DFT results

Compound	System	Theory	Remark	Result
amorphous mixed oxide of indium, gallium and zinc in the atomic proportions 1:2:1	Ga atom (with a share of the trapped electrons; neighbours O at 1.89, 1.93 and 1.98 Å; nearest metal In at 2.60 Å; 2.78 Å from the defect) at interstitial H (charge -1; as a hydroxyl; nearest metals Zn at 2.3 Å, Zn at 2.4 Å, Zn at 2.6 Å, Ga at 2.8 Å and Ga at 3.5 Å)	LAK on r2SCAN geometries	such values missed their lab check; a learned potential made the glass; metals trap two of the electrons, and in HSE06 such forms are almost never as stable as charge +1; includes a lasting rearrangement of the glass	quadrupole coupling C_Q of ⁷¹Ga 22.3 MHz; field-gradient asymmetry η 0.77
a single Nb adatom on bare Si(100), with buckled dimers (p(2×2))	-	DFT-PBEsol	the same calculation in r2SCAN+rVV10 missed its lab check on metal adatoms	adsorption energy from the free atom (negative if bound) -6.748 eV
AlN (space group P63mc) doped with 1.3×10²¹ cm⁻³ Sb (2.78% of the N sublattice)	neutral dopants in a periodic supercell, undoped r2SCAN lattice parameters, without SOC	LAK on r2SCAN geometries	not checked against measurements	calculated mean energy of the impurity band in the gap (above the valence band edge) 1.81 eV; calculated bottom of the impurity band in the gap (above the valence band edge) 1.53 eV; calculated top of the impurity band in the gap (above the valence band edge) 2.16 eV; filling of the impurity band in the gap 100 %; share on Sb of the impurity band in the gap 50 %; share on Sb's neighbors of the impurity band in the gap 13 %
an O vacancy with added S near the interface of Al2O3 on cation-terminated In0.5Ga0.5As(001)	0.1 Å into the In0.5Ga0.5As from interface 1, the upper cation-terminated (001) face of In0.5Ga0.5As against Al2O3	DFT (r2SCAN)	one site in one model; includes a wider rearrangement of the stack; not checked against measurements	binding energy (positive if bound) relative to a free S atom (charge 0 before and after) 3.63 eV; binding energy (positive if bound) relative to a free S atom (Fermi level at the VBM of In0.5Ga0.5As) 3.63 eV; binding energy (positive if bound) relative to a free S atom (Fermi level at mid-gap of In0.5Ga0.5As) 3.63 eV; binding energy (positive if bound) relative to a free S atom (Fermi level at the CBM of In0.5Ga0.5As) 3.63 eV